Fe$_3$RuTi$_4$ (P4/mmm, no. 123) / SevenNet-0 (machine-learned potential) / elastic constant C44 16.67 GPa / Poisson's ratio (Hill average) 0.417 / longitudinal speed of sound in a polycrystal 5.526 km/s / transverse speed of sound in a polycrystal 2.085 km/s / elastic Debye temperature 297.1 K
Ge$_5$S$_2$Se$_2$Te (R3m, no. 160) / PET-OMat-S (machine-learned potential) / elastic constant C44 26.91 GPa / Poisson's ratio (Hill average) 0.259 / longitudinal speed of sound in a polycrystal 3.479 km/s / transverse speed of sound in a polycrystal 1.984 km/s / elastic Debye temperature 228.6 K
La2Pt6Zn (P-3m1) / PET-MAD-S 1.6 (machine-learned potential) / elastic constant C44 29.85 GPa / Poisson's ratio (Hill average) 0.360 / longitudinal speed of sound in a polycrystal 3.467 km/s / transverse speed of sound in a polycrystal 1.620 km/s / elastic Debye temperature 202.9 K
HfMoNiTi (P4mm, no. 99) / PET-OMat-S (machine-learned potential) / elastic constant C44 33.99 GPa / Poisson's ratio (Hill average) 0.365 / longitudinal speed of sound in a polycrystal 4.652 km/s / transverse speed of sound in a polycrystal 2.146 km/s / elastic Debye temperature 285.8 K
chalcopyrite silver indium sulfide (I$\bar{4}$2d, no. 122) / PBEsol / elastic constant C44 23.09 GPa / Poisson's ratio (Hill average) 0.381 / longitudinal speed of sound in a polycrystal 4.122 km/s / transverse speed of sound in a polycrystal 1.806 km/s / elastic Debye temperature 210.9 K [experiment: Debye temperature 201 K (chalcopyrite)]
RhPtNi2Ge2 (P4mm) / MACE-MPA-0 (machine-learned potential) / elastic constant C44 15.18 GPa / Poisson's ratio (Hill average) 0.416
Hg$_2$S$_3$TeZn$_2$ (P3m1, no. 156) / PBEsol / elastic constant C44 13.59 GPa / Poisson's ratio (Hill average) 0.368 / longitudinal speed of sound in a polycrystal 3.517 km/s / transverse speed of sound in a polycrystal 1.607 km/s / elastic Debye temperature 186.6 K
IrKS$_2$ (R3m, no. 160) / SevenNet-l3i5 (machine-learned potential) / elastic constant C44 19.12 GPa / Poisson's ratio (Hill average) 0.324 / longitudinal speed of sound in a polycrystal 4.058 km/s / transverse speed of sound in a polycrystal 2.071 km/s / elastic Debye temperature 251.4 K
AlSiO3 (P-31m) / Hartree-Fock / elastic constant C44 76.41 GPa / Poisson's ratio (Hill average) 0.248 / longitudinal speed of sound in a polycrystal 10.26 km/s / transverse speed of sound in a polycrystal 5.940 km/s / elastic Debye temperature 892.9 K
FeLaO$_6$Sr$_2$ (Fm$\bar{3}$m, no. 225) / r2SCAN (remark: not the ground state; doubtful: two programs disagree under PBEsol) / elastic constant C44 -6.66 GPa
AgCu$_5$Pt$_4$ (P4/mmm, no. 123) / EAM (force field) / elastic constant C44 75.43 GPa / Poisson's ratio (Hill average) 0.363 / longitudinal speed of sound in a polycrystal 3.911 km/s / transverse speed of sound in a polycrystal 1.816 km/s / elastic Debye temperature 257.9 K
ordered W$_{0.25}$Mo$_{0.75}$Ru (P$\bar{6}$m2, no. 187) / PET-OMAD-S (machine-learned potential) / elastic constant C44 101.6 GPa / Poisson's ratio (Hill average) 0.361 / longitudinal speed of sound in a polycrystal 5.867 km/s / transverse speed of sound in a polycrystal 2.734 km/s / elastic Debye temperature 377.2 K